Relaxed structures from a DFT study of P substituting for Al at the coincidence interface of IrAl(110) with O-terminated α-quartz SiO2(0001)

They can include metastable forms and reference structures, such as a clean host or a free molecule. Learned potentials proposed many of the starting structures, and made any amorphous part.

A slab (Al62Ir63O72PSi30), relaxed in r2SCAN with the first 38 atoms held:
228
Lattice="0 8.4671 0 -14.9678 0 0 0 0 37.18" pbc="T T F"
Si -12.215 1.579 15.008
Si -9.733 5.807 15.061
Si -14.733 5.739 15.227
Si -7.29 1.727 15.259
Si -2.18 1.705 15.303
Si -4.706 5.992 15.285
O -13.592 0.952 15.493
O -0.994 4.904 15.822
O -10.976 5.304 15.922
O -5.91 1.82 16.134
O -8.476 5.984 16.102
O -3.346 6.146 16.165
O -8.473 1.477 16.342
O -11.264 1.665 16.34
O -3.3 1.253 16.43
O -0.937 1.65 16.403
O -5.817 5.534 16.43
O -13.713 5.913 16.502
Al -14.182 0.908 17.114
Al -2.096 5.154 17.146
Al -4.886 0.878 17.309
Al -7.585 5.045 17.321
Al -10.785 0.637 17.728
Al -10.874 5.057 17.655
Al -1.925 0.715 17.847
Al -7.863 0.76 17.882
Al -13.788 4.834 17.921
Ir -12.205 2.905 18.034
Al -4.857 4.988 17.969
Ir -9.213 7.127 18.039
Ir -6.293 2.949 18.109
Ir -0.476 2.998 18.096
Ir -9.199 3.079 18.081
Ir -3.297 3.081 18.127
Ir -3.395 7.19 18.108
Ir -12.468 7.272 18.088
Ir -6.241 7.305 18.103
Ir -0.278 7.27 18.103
O -8.788 2.973 6.516
O -11.359 7.25 6.543
O -6.074 7.253 6.511
O -13.944 2.919 6.646
O -3.57 3.075 6.63
O -1.349 7.325 6.623
O -7.079 6.506 7.531
O -4.609 2.253 7.553
O -2.265 6.456 7.627
O -9.664 2.239 7.656
O -12.18 6.412 7.652
O -14.815 2.136 7.755
Si -8.692 3.487 8.046
Si -11.27 7.685 8.098
Si -6.133 7.721 8.056
Si -13.866 3.385 8.193
Si -3.717 3.452 8.194
Si -1.352 7.674 8.202
O -6.772 0.64 8.505
O -9.311 4.872 8.517
O -11.975 0.532 8.652
O -14.525 4.744 8.699
O -4.419 4.795 8.688
O -2.054 0.512 8.785
O -7.42 3.154 8.983
O -9.959 7.382 8.993
O -12.591 3.055 9.122
O -4.966 7.351 9.109
O -0.116 7.291 9.163
O -2.585 3.056 9.274
Si -6.926 1.762 9.645
Si -9.432 6.002 9.658
Si -12.037 1.681 9.779
Si -14.529 5.914 9.806
Si -4.473 5.968 9.786
Si -2.076 1.657 9.914
O -10.57 1.954 10.397
O -5.521 2.03 10.409
O -13.045 6.187 10.373
O -3.018 6.212 10.447
O -8.001 6.261 10.372
O -0.614 1.89 10.552
O -8.019 1.251 10.716
O -10.505 5.493 10.755
O -13.059 1.201 10.944
O -0.553 5.467 11.017
O -5.514 5.553 10.954
O -3.11 1.207 11.084
Si -9.45 1.413 11.433
Si -11.943 5.697 11.455
Si -7.008 5.726 11.535
Si -4.595 1.519 11.635
Si -2.022 5.737 11.632
Si -14.481 1.464 11.662
O -9.867 8.437 12.016
O -12.4 4.289 12.088
O -7.504 4.294 12.09
O -5.237 0.2 12.305
O -2.591 4.397 12.335
O -14.956 0.123 12.427
O -9.315 2.473 12.644
O -11.84 6.817 12.612
O -14.357 2.665 12.734
O -4.512 2.657 12.782
O -6.988 6.778 12.77
O -1.963 6.893 12.755
Si -10.819 7.912 13.217
Si -13.302 3.749 13.313
Si -8.437 3.671 13.256
Si -6.141 7.969 13.446
Si -3.55 3.755 13.459
Si -0.991 7.938 13.508
O -11.607 0.704 13.804
O -9.403 4.804 13.839
O -14.098 4.98 13.963
O -7.146 0.541 14.16
O -1.944 0.603 14.171
O -4.499 4.859 14.161
O -12.37 3.078 14.431
O -9.95 7.267 14.401
O -7.511 3.117 14.465
O -2.625 3.065 14.601
O -5.148 7.372 14.59
O -0.2 7.2 14.693
Al -13.789 2.796 19.978
Al -10.787 2.822 20.025
Ir -12.309 4.932 20.05
Al -10.814 7.047 19.96
Al -1.823 7.051 20.028
Ir -12.288 0.704 20.076
Ir -9.326 0.696 20.051
Ir -6.335 0.721 20.111
Ir -3.34 0.712 20.079
Ir -0.35 0.747 20.087
Al -7.812 2.835 20.067
Al -4.824 2.812 20.085
Al -1.851 2.845 20.114
Ir -9.329 4.948 20.082
Ir -6.337 4.948 20.095
Ir -0.328 4.94 20.074
Ir -3.325 4.968 20.131
Al -7.814 7.041 20.058
Al -13.822 7.072 20.098
Al -4.832 7.075 20.111
Al -13.793 0.722 22.127
Al -10.829 0.709 22.133
Al -7.831 0.71 22.145
Al -1.841 0.721 22.129
Al -13.815 4.94 22.118
Al -10.804 4.944 22.131
Al -4.83 0.718 22.159
Ir -12.309 2.831 22.17
Ir -9.32 2.809 22.189
Ir -6.332 2.829 22.214
Ir -3.34 2.832 22.207
Ir -0.329 2.823 22.195
Al -7.841 4.948 22.152
Al -4.838 4.95 22.154
Al -1.82 4.951 22.158
Ir -12.301 7.043 22.172
Ir -9.333 7.065 22.187
Ir -6.338 7.056 22.205
Ir -3.326 7.063 22.207
Ir -0.343 7.073 22.178
Ir -12.308 0.703 24.267
Ir -9.327 0.704 24.292
Ir -6.336 0.7 24.278
Ir -3.331 0.705 24.266
Ir -0.33 0.704 24.254
Al -13.811 2.823 24.298
Al -10.824 2.82 24.287
Al -7.815 2.825 24.313
Al -4.817 2.829 24.324
Al -1.842 2.825 24.312
Ir -12.312 4.933 24.259
Ir -9.323 4.933 24.285
Ir -6.335 4.946 24.293
Ir -3.331 4.941 24.272
Ir -0.332 4.941 24.262
Al -13.803 7.057 24.261
Al -10.828 7.058 24.303
Al -7.843 7.058 24.298
Al -4.824 7.058 24.298
Al -1.823 7.061 24.306
Al -13.823 0.719 26.398
Al -10.826 0.701 26.446
Al -7.816 0.71 26.417
Al -4.852 0.714 26.363
Al -1.788 0.706 26.362
Ir -12.298 2.806 26.369
Ir -9.319 2.821 26.39
Ir -6.324 2.827 26.396
Ir -3.329 2.825 26.411
Ir -0.343 2.816 26.372
Al -13.807 4.926 26.386
Al -10.834 4.946 26.387
Al -7.827 4.938 26.442
Al -4.819 4.937 26.395
Al -1.837 4.945 26.382
Ir -12.344 7.07 26.374
Ir -9.335 7.057 26.397
Ir -6.346 7.052 26.378
Ir -3.328 7.068 26.352
Ir -0.294 7.054 26.361
Ir -3.32 0.643 28.343
Ir -12.345 4.863 28.42
Ir -0.325 4.878 28.399
Ir -3.332 5.127 28.439
Ir -9.323 0.705 28.51
Ir -6.241 0.707 28.472
Ir -12.336 0.788 28.499
Ir -0.383 0.769 28.475
Ir -9.332 4.957 28.495
Ir -6.322 4.959 28.486
Al -13.868 2.803 28.625
Al -7.761 2.756 28.564
Al -10.81 2.884 28.574
Al -10.96 6.992 28.567
Al -7.8 7.137 28.562
Al -4.861 7.069 28.585
Al -1.675 7.052 28.582
Ir -13.833 7.104 28.82
Ir -1.983 2.883 28.942
Ir -4.68 2.873 28.973
Al -10.838 0.704 30.372
Al -1.928 0.929 30.448
P -3.314 3.973 30.448
Al -7.834 4.958 30.353
Al -13.822 5.318 30.359
Al -4.697 0.907 30.453

A slab (Al62Ir63O72PSi30), relaxed in r2SCAN with the first 38 atoms held:
228
Lattice="0 8.4671 0 -14.9678 0 0 0 0 37.18" pbc="T T F"
Si -12.215 1.579 15.008
Si -9.733 5.807 15.061
Si -14.733 5.739 15.227
Si -7.29 1.727 15.259
Si -2.18 1.705 15.303
Si -4.706 5.992 15.285
O -13.592 0.952 15.493
O -0.994 4.904 15.822
O -10.976 5.304 15.922
O -5.91 1.82 16.134
O -8.476 5.984 16.102
O -3.346 6.146 16.165
O -8.473 1.477 16.342
O -11.264 1.665 16.34
O -3.3 1.253 16.43
O -0.937 1.65 16.403
O -5.817 5.534 16.43
O -13.713 5.913 16.502
Al -14.182 0.908 17.114
Al -2.096 5.154 17.146
Al -4.886 0.878 17.309
Al -7.585 5.045 17.321
Al -10.785 0.637 17.728
Al -10.874 5.057 17.655
Al -1.925 0.715 17.847
Al -7.863 0.76 17.882
Al -13.788 4.834 17.921
Ir -12.205 2.905 18.034
Al -4.857 4.988 17.969
Ir -9.213 7.127 18.039
Ir -6.293 2.949 18.109
Ir -0.476 2.998 18.096
Ir -9.199 3.079 18.081
Ir -3.297 3.081 18.127
Ir -3.395 7.19 18.108
Ir -12.468 7.272 18.088
Ir -6.241 7.305 18.103
Ir -0.278 7.27 18.103
O -8.784 2.972 6.512
O -11.355 7.249 6.541
O -6.07 7.251 6.508
O -13.941 2.916 6.644
O -3.561 3.074 6.627
O -1.343 7.324 6.619
O -4.602 2.251 7.547
O -7.074 6.503 7.529
O -12.175 6.409 7.649
O -2.259 6.453 7.623
O -9.66 2.238 7.652
O -14.81 2.133 7.755
Si -8.688 3.485 8.043
Si -11.266 7.682 8.096
Si -6.128 7.717 8.054
Si -13.861 3.381 8.192
Si -3.712 3.449 8.192
Si -1.346 7.671 8.199
O -6.766 0.637 8.502
O -9.307 4.87 8.516
O -11.974 0.528 8.652
O -14.521 4.74 8.698
O -4.416 4.79 8.687
O -2.05 0.507 8.784
O -7.416 3.151 8.979
O -9.955 7.38 8.991
O -12.584 3.052 9.118
O -4.961 7.348 9.106
O -0.109 7.289 9.159
O -2.58 3.051 9.274
Si -6.921 1.76 9.642
Si -9.427 6 9.656
Si -12.032 1.679 9.777
Si -14.523 5.912 9.803
Si -4.468 5.965 9.784
Si -2.072 1.653 9.913
O -10.564 1.951 10.393
O -5.517 2.028 10.405
O -13.038 6.184 10.369
O -3.012 6.207 10.443
O -7.994 6.259 10.368
O -0.61 1.884 10.551
O -8.013 1.249 10.714
O -10.498 5.494 10.755
O -13.053 1.203 10.944
O -0.546 5.468 11.016
O -5.508 5.553 10.954
O -3.106 1.203 11.083
Si -9.445 1.413 11.431
Si -11.936 5.698 11.454
Si -7.003 5.727 11.534
Si -4.59 1.52 11.633
Si -2.015 5.739 11.63
Si -14.476 1.466 11.662
O -9.861 8.438 12.018
O -12.392 4.292 12.091
O -7.499 4.297 12.092
O -5.233 0.206 12.31
O -2.58 4.404 12.343
O -14.944 0.129 12.436
O -9.312 2.476 12.638
O -11.837 6.822 12.607
O -14.355 2.673 12.728
O -1.959 6.904 12.744
O -4.507 2.665 12.773
O -6.985 6.782 12.765
Si -10.816 7.914 13.217
Si -8.435 3.673 13.255
Si -13.299 3.752 13.312
Si -6.14 7.971 13.447
Si -3.546 3.759 13.459
Si -0.987 7.942 13.508
O -11.605 0.706 13.804
O -9.402 4.803 13.839
O -14.095 4.983 13.963
O -7.147 0.54 14.161
O -1.944 0.604 14.171
O -4.499 4.86 14.161
O -12.371 3.078 14.431
O -9.95 7.266 14.4
O -7.51 3.116 14.464
O -2.626 3.065 14.602
O -5.148 7.372 14.591
O -0.203 7.2 14.694
Al -13.788 2.794 19.975
Al -10.786 2.821 20.023
Al -10.814 7.044 19.96
Al -1.823 7.047 20.029
Ir -12.288 0.702 20.075
Ir -9.325 0.694 20.05
Ir -6.334 0.718 20.112
Ir -3.339 0.708 20.081
Ir -0.35 0.743 20.087
Al -7.813 2.833 20.065
Al -4.823 2.809 20.082
Al -1.851 2.843 20.112
Ir -12.309 4.931 20.051
Ir -9.327 4.948 20.083
Ir -6.336 4.946 20.097
Ir -0.328 4.937 20.076
Ir -3.325 4.966 20.132
Al -7.813 7.039 20.059
Al -13.823 7.069 20.099
Al -4.831 7.071 20.113
Al -13.793 0.718 22.125
Al -10.828 0.707 22.129
Al -7.83 0.707 22.144
Al -1.841 0.714 22.13
Al -13.818 4.939 22.123
Al -10.802 4.943 22.129
Al -4.83 0.711 22.161
Ir -12.309 2.83 22.168
Ir -9.318 2.808 22.186
Ir -6.333 2.827 22.212
Ir -3.34 2.829 22.201
Ir -0.327 2.82 22.191
Al -7.837 4.948 22.158
Al -4.836 4.948 22.159
Al -1.822 4.949 22.162
Ir -12.302 7.041 22.173
Ir -9.331 7.064 22.187
Ir -6.335 7.053 22.21
Ir -3.326 7.055 22.212
Ir -0.344 7.069 22.182
Ir -12.307 0.703 24.261
Ir -9.327 0.704 24.284
Ir -6.34 0.695 24.281
Ir -3.331 0.693 24.256
Ir -0.326 0.7 24.254
Al -13.808 2.824 24.291
Al -10.823 2.82 24.282
Al -7.816 2.828 24.308
Al -4.827 2.822 24.304
Al -1.832 2.817 24.289
Ir -12.31 4.932 24.259
Ir -9.323 4.935 24.283
Ir -6.325 4.947 24.305
Ir -3.33 4.928 24.289
Ir -0.338 4.941 24.268
Al -13.803 7.055 24.264
Al -10.828 7.059 24.302
Al -7.84 7.055 24.302
Al -4.817 7.05 24.312
Al -1.83 7.053 24.317
Ir -0.337 2.823 26.349
Al -13.818 0.718 26.396
Al -10.834 0.703 26.437
Al -7.824 0.713 26.42
Al -4.856 0.694 26.374
Al -1.78 0.687 26.37
Ir -3.324 2.745 26.36
Ir -12.3 2.803 26.367
Ir -9.32 2.817 26.382
Ir -6.323 2.827 26.378
Al -13.806 4.929 26.381
Al -7.822 4.94 26.44
Al -4.775 4.922 26.449
Al -1.879 4.932 26.432
Al -10.831 4.952 26.385
Ir -12.345 7.08 26.379
Ir -9.331 7.07 26.393
Ir -6.341 7.054 26.391
Ir -3.327 7.069 26.375
Ir -0.295 7.051 26.362
Ir -3.315 0.634 28.379
Ir -12.347 4.875 28.415
Ir -0.315 4.914 28.402
Ir -9.411 0.721 28.535
Ir -6.27 0.747 28.472
Ir -0.358 0.817 28.474
Al -7.793 2.779 28.538
Ir -9.323 4.978 28.486
Ir -6.32 4.985 28.501
Ir -3.331 5.225 28.547
Ir -12.274 0.81 28.551
Al -13.849 2.829 28.605
Al -10.797 2.931 28.603
Al -10.961 6.989 28.607
Al -4.918 7.112 28.644
Al -1.618 7.097 28.636
Al -7.823 7.173 28.56
Ir -1.995 2.951 28.75
Ir -4.66 2.944 28.771
Ir -13.838 7.154 28.82
P -10.844 0.716 30.316
Al -4.744 1.17 30.42
Al -1.894 1.199 30.429
Al -7.846 4.987 30.362
Al -13.79 5.367 30.356
Al -3.306 3.648 30.676

A slab (Al62Ir63O72PSi30), relaxed in r2SCAN with the first 38 atoms held:
228
Lattice="0 8.4671 0 -14.9678 0 0 0 0 37.18" pbc="T T F"
Si -12.215 1.579 15.008
Si -9.733 5.807 15.061
Si -14.733 5.739 15.227
Si -7.29 1.727 15.259
Si -2.18 1.705 15.303
Si -4.706 5.992 15.285
O -13.592 0.952 15.493
O -0.994 4.904 15.822
O -10.976 5.304 15.922
O -5.91 1.82 16.134
O -8.476 5.984 16.102
O -3.346 6.146 16.165
O -8.473 1.477 16.342
O -11.264 1.665 16.34
O -3.3 1.253 16.43
O -0.937 1.65 16.403
O -5.817 5.534 16.43
O -13.713 5.913 16.502
Al -14.182 0.908 17.114
Al -2.096 5.154 17.146
Al -4.886 0.878 17.309
Al -7.585 5.045 17.321
Al -10.785 0.637 17.728
Al -10.874 5.057 17.655
Al -1.925 0.715 17.847
Al -7.863 0.76 17.882
Al -13.788 4.834 17.921
Ir -12.205 2.905 18.034
Al -4.857 4.988 17.969
Ir -9.213 7.127 18.039
Ir -6.293 2.949 18.109
Ir -0.476 2.998 18.096
Ir -9.199 3.079 18.081
Ir -3.297 3.081 18.127
Ir -3.395 7.19 18.108
Ir -12.468 7.272 18.088
Ir -6.241 7.305 18.103
Ir -0.278 7.27 18.103
O -8.79 2.971 6.511
O -6.07 7.25 6.506
O -11.354 7.25 6.538
O -13.942 2.914 6.642
O -3.564 3.072 6.626
O -1.345 7.322 6.617
O -4.603 2.248 7.548
O -7.074 6.501 7.526
O -12.174 6.409 7.646
O -2.259 6.451 7.622
O -9.664 2.236 7.652
O -14.81 2.131 7.753
Si -8.691 3.482 8.041
Si -11.265 7.682 8.094
Si -6.128 7.715 8.052
Si -13.861 3.38 8.189
Si -3.712 3.447 8.191
Si -1.347 7.669 8.197
O -6.768 0.634 8.502
O -9.309 4.868 8.516
O -11.973 0.526 8.652
O -14.52 4.739 8.695
O -4.416 4.788 8.686
O -2.05 0.506 8.783
O -7.418 3.148 8.976
O -9.954 7.379 8.988
O -12.584 3.052 9.116
O -4.961 7.346 9.103
O -0.108 7.288 9.156
O -2.579 3.05 9.271
Si -6.923 1.758 9.641
Si -9.427 6 9.655
Si -12.031 1.678 9.775
Si -14.523 5.911 9.801
Si -4.469 5.963 9.782
Si -2.072 1.651 9.911
O -10.564 1.951 10.392
O -5.518 2.027 10.403
O -13.038 6.183 10.367
O -3.012 6.206 10.442
O -7.994 6.258 10.366
O -0.61 1.882 10.55
O -8.014 1.248 10.713
O -10.498 5.495 10.755
O -13.053 1.203 10.943
O -0.547 5.467 11.013
O -5.508 5.552 10.953
O -3.107 1.202 11.08
Si -9.445 1.413 11.431
Si -11.937 5.699 11.453
Si -7.003 5.727 11.533
Si -4.591 1.521 11.631
Si -2.014 5.74 11.628
Si -14.475 1.466 11.661
O -9.862 8.439 12.018
O -12.391 4.293 12.09
O -7.499 4.297 12.091
O -5.233 0.207 12.31
O -2.579 4.405 12.344
O -14.941 0.13 12.437
O -9.312 2.476 12.637
O -11.839 6.823 12.605
O -14.355 2.674 12.726
O -1.957 6.905 12.742
O -4.506 2.667 12.77
O -6.985 6.783 12.763
Si -10.817 7.914 13.216
Si -8.435 3.673 13.255
Si -13.299 3.753 13.312
Si -6.14 7.972 13.446
Si -3.546 3.759 13.458
Si -0.986 7.942 13.507
O -11.605 0.705 13.804
O -9.402 4.803 13.839
O -14.095 4.983 13.962
O -7.146 0.54 14.161
O -1.943 0.604 14.17
O -4.498 4.86 14.161
O -12.371 3.077 14.431
O -9.95 7.266 14.399
O -7.51 3.116 14.463
O -2.626 3.064 14.601
O -5.148 7.372 14.59
O -0.203 7.199 14.694
Al -13.789 2.795 19.973
Al -10.786 2.822 20.023
Al -10.814 7.047 19.96
Al -1.827 7.049 20.029
Ir -12.288 0.703 20.076
Ir -9.326 0.697 20.052
Ir -6.336 0.717 20.113
Ir -3.341 0.71 20.081
Ir -0.352 0.745 20.088
Al -7.813 2.833 20.065
Al -4.826 2.809 20.083
Al -1.854 2.844 20.111
Ir -12.31 4.934 20.05
Ir -9.328 4.949 20.085
Ir -6.337 4.946 20.099
Ir -0.332 4.94 20.073
Ir -3.329 4.967 20.134
Al -7.813 7.04 20.059
Al -13.824 7.072 20.098
Al -4.832 7.072 20.114
Al -13.795 0.722 22.127
Al -10.831 0.709 22.133
Al -7.832 0.706 22.145
Al -1.843 0.717 22.133
Al -13.825 4.943 22.114
Al -10.803 4.944 22.125
Al -4.831 0.71 22.16
Ir -12.311 2.832 22.165
Ir -9.319 2.806 22.191
Ir -6.337 2.824 22.216
Ir -3.344 2.83 22.203
Ir -0.333 2.824 22.187
Al -7.835 4.946 22.157
Al -4.839 4.948 22.164
Al -1.83 4.953 22.16
Ir -12.304 7.046 22.174
Ir -9.332 7.067 22.191
Ir -6.337 7.051 22.213
Ir -3.329 7.057 22.214
Ir -0.348 7.074 22.182
Ir -12.321 4.93 24.241
Ir -12.311 0.715 24.275
Ir -9.326 0.703 24.305
Ir -6.34 0.691 24.282
Ir -3.334 0.695 24.258
Ir -0.325 0.709 24.258
Al -13.82 2.828 24.277
Al -10.82 2.817 24.28
Al -7.827 2.822 24.323
Al -4.83 2.824 24.307
Al -1.838 2.823 24.285
Ir -9.321 4.921 24.282
Ir -6.332 4.938 24.311
Ir -3.335 4.932 24.295
Ir -0.347 4.95 24.263
Al -7.84 7.046 24.305
Al -4.82 7.045 24.315
Al -13.811 7.066 24.26
Al -10.828 7.062 24.293
Al -1.831 7.06 24.323
Ir -0.333 2.832 26.341
Al -10.844 4.992 26.32
Al -10.814 0.655 26.437
Al -7.809 0.696 26.406
Al -4.855 0.69 26.369
Al -1.781 0.694 26.362
Ir -12.287 2.833 26.365
Ir -6.338 2.82 26.384
Ir -3.323 2.751 26.357
Al -13.844 4.944 26.359
Al -1.877 4.943 26.442
Ir -9.332 7.021 26.405
Ir -6.347 7.036 26.394
Ir -12.35 7.069 26.353
Ir -3.329 7.074 26.381
Ir -0.292 7.079 26.37
Al -13.794 0.725 26.453
Ir -9.373 2.794 26.462
Al -7.84 4.915 26.453
Al -4.783 4.919 26.466
Ir -3.309 0.664 28.368
P -10.989 3.075 28.42
Ir -12.377 4.898 28.366
Ir -0.315 5.001 28.42
Ir -9.247 0.623 28.496
Ir -6.24 0.727 28.47
Ir -0.382 0.824 28.478
Ir -12.181 1.014 28.55
Ir -9.423 4.867 28.49
Ir -6.37 4.968 28.521
Al -7.743 2.739 28.581
Ir -3.335 5.233 28.556
Al -10.998 7.072 28.598
Al -7.796 7.118 28.582
Al -4.908 7.107 28.64
Al -1.64 7.126 28.64
Al -13.978 2.882 28.652
Ir -4.661 2.952 28.771
Ir -1.987 2.978 28.761
Ir -13.695 7.273 28.835
Al -10.606 0.971 30.42
Al -4.732 1.18 30.426
Al -1.908 1.209 30.433
Al -7.917 4.941 30.377
Al -13.787 5.48 30.355
Al -3.319 3.647 30.685
